DFT results

Mg6Pd5Au (Cmmm) was studied in r2SCAN, where its plasma energy ħω_p equals 6.94 eV, its √⟨v_F²⟩ equals 9.19 ×10⁵ m/s, its ρ_0λ product equals 9.73 ×10⁻¹⁶ Ω m², its lowest free-carrier plasma energy equals 6.63 eV, its highest plasma frequency ω_p in any direction equals 7.17 eV and its electrical resistivity times electron mean free path (ρ·λ) for transport along the best axis equals 9.27 ×10⁻¹⁶ Ω m².

La2BiO5 (C2) was studied in r2SCAN, where its elastic stiffness C44 equals 24.2 GPa, its elastic stiffness C55 equals 42.0 GPa, its elastic stiffness C66 equals 27.4 GPa, its elastic stiffness C15 equals -4.2 GPa, its elastic stiffness C25 equals -2.1 GPa and its elastic stiffness C35 equals -10.5 GPa.

Pb2ZnTeO6 (C2/m) was studied in r2SCAN + SOC, where its spin-orbit-induced spin splitting in the valence band equals 0.00 meV, its linear spin-splitting coefficient for holes equals 0.00 eV Å, its conduction band spin-splitting energy equals 0.00 meV and its k-linear conduction-band spin-splitting coefficient equals 0.00 eV Å.

Within r2SCAN, SrCaNi4 (F-43m) is found to have an elastic stiffness C11 of 132 GPa, an elastic stiffness C12 of 70.2 GPa and an elastic stiffness C44 of 42.6 GPa.

Within r2SCAN, BaSrMgAsP (Cmc21) is found to have a bandgap (r2SCAN, SOC not included) of 1.28 eV.

Within r2SCAN, CeCm4O10 (I4/mmm) is found to have a ρλ along the worst axis of 70.8 ×10⁻¹⁶ Ω m² and a spin polarization of the current of 100 %.

Within r2SCAN, CaLaPt2Si2 (P-3m1) is found to have an average partial charge on calcium by Bader partitioning of 1.46 e, an average partial charge on lanthanum by Bader partitioning of 1.64 e, an average partial charge on platinum by Bader partitioning of -1.92 e and an average partial charge on silicon by Bader partitioning of 0.37 e.

Within r2SCAN, distrontium silicate (Sr2SiO4) (P21/m) is found to have an electron occupation of the 3p subshell per silicon atom of 0.9, a VBM-referenced center of mass of the occupied Si 3p partial DOS of -3.49 eV, an electron occupation of the 2p subshell per oxygen atom of 5.3 and a VBM-referenced center of mass of the occupied O 2p partial DOS of -1.99 eV.

Within r2SCAN+rVV10, Sr4BiSe2I (P2/m) is found to have an average electron effective mass of 0.36 m_e.

Within r2SCAN+rVV10, InSn2Bi (P4/mmm) is found to have a bulk elastic modulus of 50 GPa.

Cu3(TeO3)2Cl2 (C2/m) was studied in r2SCAN+rVV10, where its magnetic moment equals 0.00 μB/atom.

C17H15BrOS (P21) was studied in r2SCAN+rVV10, where its principal component of the electric field gradient at the oxygen site equals 14.5 ×10²¹ V/m², its electric field gradient asymmetry η at the oxygen nucleus equals 0.35, its size of the O NMR quadrupolar coupling C_Q equals 8.95 MHz, its O NQR frequency ν_NQR (highest line) equals 2.62 MHz, its principal component of the electric field gradient at the sulfur site equals -27.7 ×10²¹ V/m² and its electric field gradient asymmetry η at the sulfur nucleus equals 0.62.

Fe(IO3)3 (P63) was studied in r2SCAN, where its electron occupation of the 3d subshell per iron atom equals 5.7, its VBM-referenced center of mass of the occupied Fe 3d partial DOS equals -4.10 eV, its electron occupation of the 5p subshell per iodine atom equals 2.2, its VBM-referenced center of mass of the occupied I 5p partial DOS equals -5.32 eV, its electron occupation of the 2p subshell per oxygen atom equals 4.9 and its VBM-referenced center of mass of the occupied O 2p partial DOS equals -2.70 eV.

TiFeCo2 (P4/mmm) was studied in r2SCAN + SOC, where its spin-only saturation magnetization μ₀M_s equals 1.34 T.

Within HSE06, Ba2SmUO6 (I4/m) (remark: 4f moments left out) is found to have a highest U on-site moment magnitude within atom-centered spheres of 0.88 Bohr magnetons.

Within r2SCAN, BaAu3Ga2 (Cmcm) is found to have a V/N of 22.0 A^3/atom.

Within HSE06 + SOC, Bi2Se2S (R-3m) is found to have a largest eigenvalue of the hole effective mass tensor of 0.26 m_e, a hole density-of-states effective mass of 0.13 m_e and a VB effective density of states at 300 K of 1.2e+18 per cm³.

AgInSiS4 (I-4) was studied in r2SCAN shifted to the HSE06 gap, where its lowest photon energy with direct absorption coefficient α_dir ≥ 1 μm⁻¹ equals 3.28 eV, its calculated E_onset − E_g equals 0.37 eV, its lowest photon energy with direct absorption coefficient α_dir ≥ 10 μm⁻¹ equals 3.69 eV, its α_dir(589 nm) equals 0.00 per μm and its ideal solar cell efficiency for a 0.5 μm thick absorber with direct absorption only equals 2.1 %.

Within r2SCAN, CaMg2Ga2 (C2/m) is found to have a CIE L* of 82, a CIELAB red-green coordinate a* of 0.00, a CIELAB yellow-blue coordinate b* of -2 and a chroma in the CIE L*a*b* colour space of 2.

Within r2SCAN, Sr2In3Ga5 (P-4m2) is found to have a strontium 4d density of states at the Fermi energy per eV per strontium atom of 0.14, an indium 5s density of states at the Fermi energy per eV per indium atom of 0.034, an indium 5p density of states at the Fermi energy per eV per indium atom of 0.20, a gallium 4s density of states at the Fermi energy per eV per gallium atom of 0.051 and a gallium 4p density of states at the Fermi energy per eV per gallium atom of 0.17.

Within HSE06, Sr3Ca2(PO4)3F (P1) is found to have a calculated minimum vertical gap between the valence and conduction bands of 7.26 eV and a calculated band gap including spin-orbit coupling of 7.25 eV.

Within r2SCAN, IrPd3Al4 (P4/mmm) is found to have a CIE L* of 73, a CIELAB red-green coordinate a* of 8, a CIELAB yellow-blue coordinate b* of 18 and a chroma in the CIE L*a*b* colour space of 20.

HgGa2Cl8 (C2/m) was studied in r2SCAN+rVV10, where its average partial charge on mercury by Bader partitioning equals 0.97 e, its average partial charge on gallium by Bader partitioning equals 1.64 e and its average partial charge on chlorine by Bader partitioning equals -0.53 e.

Within r2SCAN+rVV10 shifted to the HSE06 gap, beta-gallium monosulfide is found to have a calculated E_onset − E_g of 0.61 eV, a lowest photon energy with direct absorption coefficient α_dir ≥ 10 μm⁻¹ of 4.02 eV, an α_dir(589 nm) of 0.00 per μm and an ideal solar cell efficiency for a 0.5 μm thick absorber with direct absorption only of 4.2 %.

YFe4Sb12 (Im-3) was studied in r2SCAN, where its electron occupation of the 4d subshell per yttrium atom equals 2.1, its normalized first moment of the occupied Y 4d projected density of states about E_F equals -3.12 eV, its electron occupation of the 3d subshell per iron atom equals 7.1, its normalized first moment of the occupied Fe 3d projected density of states about E_F equals -1.84 eV, its electron occupation of the 5s subshell per antimony atom equals 1.7 and its normalized first moment of the occupied Sb 5s projected density of states about E_F equals -9.46 eV.

Within r2SCAN, Ti2PdCu (I4/mmm) is found to have an unscreened Drude plasma frequency ħω_p of 5.17 eV, a lowest bare plasma energy over all polarisations of 5.10 eV, a lowest plasmon excitation energy of 12.79 eV, a negative of the ratio of the real to the imaginary part of the permittivity at 633 nm of 0.41, an absorptance averaged over the solar spectrum in the opaque limit of 37 % and a fraction of daylight transmitted by a 10-nm-thick film of 33 %.

Within r2SCAN, Na2Ga2GeO6 (C2/m) is found to have an average electron effective mass of 0.36 m_e.

TaPo2Cl6 (P-1) was studied in r2SCAN+rVV10, where its principal component of the electric field gradient at the tantalum site equals 9.88 ×10²¹ V/m², its electric field gradient asymmetry η at the tantalum nucleus equals 0.80, its size of the Ta NMR quadrupolar coupling C_Q equals 758 MHz and its Ta NQR frequency ν_NQR (highest line) equals 151 MHz.

C5H13Cl3N2Zn (P21) was studied in r2SCAN+rVV10, where its calculated band gap E_g equals 5.68 eV.

Within r2SCAN+rVV10, La8P3NSe4 (R-3m) is found to have a plasma energy ħω_p of 3.04 eV, a √⟨v_F²⟩ of 5.44 ×10⁵ m/s, a ρ_0λ product of 30.3 ×10⁻¹⁶ Ω m², a lowest free-carrier plasma energy of 2.62 eV, a highest plasma frequency ω_p in any direction of 3.23 eV and an electrical resistivity times electron mean free path (ρ·λ) for transport along the best axis of 27.4 ×10⁻¹⁶ Ω m².

Within r2SCAN+rVV10, C8H8Cu2N8 (P21/c) is found to have a bulk elastic modulus of 33 GPa.

Within HSE06, Cs3KOs2O8 (P-3m1) is found to have a calculated minimum vertical gap between the valence and conduction bands of 2.53 eV.